First-principles data

At the r²SCAN level, one impact of a neutral 25 eV H atom on bare TiN(100) slab (normal incidence, impact line 1.08 Å from a top N atom and 1.12 Å from a Ti atom 0.2 Å below the top, slab at 0 K, at peak force on the projectile) (remark: not checked against measurements; one trajectory, not a mean; leaves out the loss to the electrons, which may be larger) shows a potential energy with respect to the substrate at rest and the projectile at infinite separation of 19.43 eV.
At the RPBE on r2SCAN geometries level, one impact of a neutral 50 eV Ar atom on Si$_{0.5}$Ge$_{0.5}$(100)-p(2×2) (clean, buckled dimers) (75° from the surface normal, b = 1.37 Å from Ge (1.4 Å below top) and b = 1.78 Å from Si (0.9 Å below top), T$_{slab}$ = 0 K, at the peak-force instant of the projectile) (remark: not checked against measurements; one trajectory, not a mean) shows a potential energy with respect to the substrate at rest and the projectile at infinite separation of 6.01 eV.
According to r²SCAN, one impact of a neutral 25 eV Ar atom on rearranged form of bare β-Si3N4(0001) (incident along the normal, on a line that passes 0.67 Å from N 0.5 Å below the top and 1.64 Å from Si 0.9 Å below the top, slab at 0 K, at the moment of the greatest force on the projectile) (remark: not checked against measurements; one trajectory, not a mean) has a potential energy with respect to the substrate at rest and the projectile at infinite separation of 8.88 eV.
According to r2SCAN+rVV10 on r2SCAN geometries, one impact of a neutral 15 eV Ar atom on Si(100)-(2×1) with F-saturated dimers (1 F on each dimer Si) (perpendicular incidence, impact site 0.1 Å from the centre of the largest hollow among the top atoms, path missing Si (1.2 Å below the top) by 1.89 Å and Si (2.5 Å below the top) by 0.15 Å, slab temperature 0 K, at the time of peak projectile force) (remark: not checked against measurements; one trajectory, not a mean) has a potential energy with respect to the substrate at rest and the projectile at infinite separation of 8.83 eV.
At the r²SCAN level, one impact of a neutral 25 eV H atom on bare a-InGaZnO$_4$ surface (incidence along the normal, b = 1.69 Å to O at the top and b = 0.10 Å to In at depth 1.2 Å below the top, aimed 0.1 Å from the highest In atom, slab at 0 K, when the force on the projectile is greatest) (remark: not checked against measurements; the pseudopotentials make the closest collision's repulsion too high; one trajectory, not a mean; a learned potential made the glass) shows a potential energy with respect to the substrate at rest and the projectile at infinite separation of 24.65 eV.
According to r2SCAN+rVV10 on r2SCAN geometries, one impact of a neutral 35 eV Ar atom on free monolayer of h-BN (incident along the normal, on a line that passes 0.71 Å from B at the top and 0.73 Å from N at the top, slab at 0 K, at the moment of the greatest force on the projectile) (remark: not checked against measurements; one trajectory, not a mean) has a potential energy with respect to the substrate at rest and the projectile at infinite separation of 15.96 eV.
According to PBEsol on r2SCAN geometries, one impact of a neutral 25 eV Kr atom on siloxane-bridged bare quartz SiO$_2$(0001) (α phase) (incident along the normal, aimed at a point 0.1 Å from the highest Si atom, on a line that passes 1.57 Å from O at the top and 1.51 Å from O 0.1 Å below the top, slab at 0 K, at the moment of the greatest force on the projectile) (remark: not checked against measurements; one trajectory, not a mean) has a potential energy with respect to the substrate at rest and the projectile at infinite separation of 12.60 eV.
At the r²SCAN level, one impact of a neutral 15 eV Ar atom on bare MgO(100) (incident along the normal, aimed at a point 0.1 Å from the middle of the widest gap between the top atoms, on a line that passes 1.40 Å from O at the top and 1.45 Å from Mg at the top, slab at 0 K, at the moment of the greatest force on the projectile) (remark: not checked against measurements; one trajectory, not a mean) shows a potential energy with respect to the substrate at rest and the projectile at infinite separation of 8.15 eV.
At the PBEsol on r2SCAN geometries level, one impact of a neutral 35 eV Ar atom on clean Mo(110) (incident perpendicular to a 0 K slab, targeted 0.1 Å from the uppermost Mo atom, undeflected path passing 0.10 Å from a top Mo atom and 1.47 Å from one 2.1 Å below the top, at the instant of peak force on the projectile) (remark: not checked against measurements; one trajectory, not a mean) shows a potential energy with respect to the substrate at rest and the projectile at infinite separation of 24.85 eV.